First-principles data

HSE06 predicts that monazite-type NdAsO4 (remark: 4f levels left out) has a calculated minimum vertical gap between the valence and conduction bands of 6.30 eV.
r²SCAN+U predicts that Dy1 H3 Ni1 O7 S1 in #62 (remark: 4f levels left out) has a calculated minimum vertical gap between the valence and conduction bands of 4.42 eV.
HSE06 predicts that Bi1 O3 Sc1 in #15 has a calculated minimum vertical gap between the valence and conduction bands of 4.05 eV, a calculated SOC-corrected band gap of 3.62 eV and a calculated lowest direct energy gap with spin–orbit effects of 3.78 eV.
r²SCAN predicts that Cu1 N1 Sr1 in #15 has a calculated minimum vertical gap between the valence and conduction bands of 0.58 eV.